Formula, Space group, Case, Theory, Result
KLaZrSnO6, I-4, -2% biaxial strain in the (110) plane, r2SCAN+rVV10, theoretical min. direct gap 4.672 eV
monoclinic KSbI4, No. 12, +1.5% biaxial (100) strain at constant perpendicular cell length, HSE06+D3, theoretical min. direct gap 2.193 eV; E_strain 1.451 meV atom⁻¹; mean in-plane stress σ_∥ (positive = tensile) 0.361 GPa